cubic ordered In0.75Al0.25Bi (P-43m)
functional: r2SCAN+rVV10
average volume per atom: 33.2 Å^3/atom

Pr2MgGe3 (Pnma)
functional: r2SCAN
average volume per atom: 24.4 Å^3/atom

rhombohedral InSb3Se6 (R3m)
functional: HSE06+D3
average volume per atom: 25.2 Å^3/atom

orthorhombic CrSI (Pmmn)
functional: r2SCAN+rVV10
average volume per atom: 25.6 Å^3/atom